Simulation summary

compound & space group & system & functional & remark & surface energy [J/m²] \\
\hline
SrPd$_2$Sn$_2$ & P2$_1$/m, No. 11 & (100) surface plane & r2SCAN & - & 0.85 \\
Cs$_2$Ga$_6$Ge$_3$Te$_{14}$ & P$\bar{3}$m1, No. 164 & (10$\bar{1}$0) surface plane & r2SCAN+rVV10 & - & 0.30 \\
MoB & I4$_1$/amd, No. 141 & (105) surface plane & r2SCAN & - & 3.09 \\
Fe$_2$Ge & P$\bar{6}$2m, No. 189 & (20$\bar{2}$1) surface plane & r2SCAN & - & 1.34 \\
Ca$_2$Ni$_7$P$_4$ & Pmn2$_1$, No. 31 & (001) surface plane, ISPIN = 1 & r2SCAN & - & 1.33 \\
AgSn$_2$As$_3$ & Cc, No. 9 & (010) surface plane & r2SCAN+rVV10 & - & 0.67 \\
A15 Ti$_3$Hg & - & (321) surface plane & r2SCAN & - & 2.00 \\
CaRh$_2$Si & Pnma, No. 62 & (101) surface plane & r2SCAN & - & 1.24 \\
Cu2SnTe3 & Imm2 & (100) surface & r2SCAN+rVV10 & - & 0.49 \\
Sr$_3$Zn$_4$Al$_2$ & C2/m, No. 12 & (100) surface plane & r2SCAN & - & 0.64 \\
Hf$_3$Al$_4$C$_6$ & R$\bar{3}$m, No. 166 & (0001) surface plane & r2SCAN & - & 1.17 \\
Ag2B2TeS3 & C2 & (11-1) surface & r2SCAN & - & 0.21 \\
SrUO4 & R-3m & (01-12) surface & r2SCAN & - & 0.67 \\
Ta$_2$CoAl$_8$ & P4/mmm, No. 123 & (112) surface plane, ISPIN = 1 & r2SCAN & - & 1.28 \\
AgCuHgSiS4 & Pc & (230) surface & r2SCAN+rVV10 & perhaps lowered by a distortion & 0.45 \\
ZnGa2GeN4 & I-42m & (110) surface & r2SCAN & - & 1.99 \\
Pr$_6$N$_5$ & C2/m, No. 12 & (010) surface plane & r2SCAN & - & 1.11 \\
BaCu2SnSe4 & P3121 & (11-20) surface & r2SCAN & may be polar & 0.45 \\
ZnInGaSe$_4$ & I$\bar{4}$, No. 82 & (103) surface plane & r2SCAN & - & 0.53 \\
wurtzite GaN & P63mc & (11-20) surface & r2SCAN & - & 1.96 \\
Ta$_2$NbB$_2$ & P4/mbm, No. 127 & (110) surface plane & r2SCAN & - & 3.45 \\
skutterudite Sn$_3$Ir$_2$S$_3$ & - & (31$\bar{4}$2) surface plane & r2SCAN & - & 1.15 \\
CsPaO$_3$ & Pm$\bar{3}$m, No. 221 & (100) surface plane & r2SCAN & may be polar & 1.19 \\
Ag$_2$InBS$_4$ & I$\bar{4}$, No. 82 & (110) surface plane & r2SCAN & - & 0.38 \\